DFT results

According to transition-state theory on rev-vdW-DF2//r2SCAN+rVV10 (no better than guessing on published processes), the initial uptake of MoOCl4 after the inhibitor butanal (100 Pa; a full layer wherever it stays) on bare W(110) versus amorphous SiO2 with 4.1 OH per nm² (precursor at 10 Pa) (remark: this method missed its lab check on sticking probabilities; first steps on ideal surfaces, not a film's selectivity; one patch of a glass that a learned potential made; the limits are for a further step that takes 1 s or no time; the slab has a lower form; this approach missed its lab check on selectivity; uptake on W(110) is rough) has a lower limit of log10 of the uptake-rate ratio W(110)/SiO2 at 250 °C of -3.7, a lower limit of log10 of the uptake-rate ratio W(110)/SiO2 at 400 °C of -5.8, a lower limit of log10 of the uptake-rate ratio W(110)/SiO2 at 550 °C of -7.1, an orders of magnitude by which uptake on W(110) is faster than on SiO2 at 250 °C, upper limit of 2.3, an orders of magnitude by which uptake on W(110) is faster than on SiO2 at 400 °C, upper limit of 2.5 and an orders of magnitude by which uptake on W(110) is faster than on SiO2 at 550 °C, upper limit of 2.3.